First-principles data

Formula; Symmetry; experiment; Theory; Theoretical band gap [eV]
RuGa2; I4/mmm; RuGa2 (Fddd): band gap 0.42 eV; r2SCAN meta-GGA; 0.0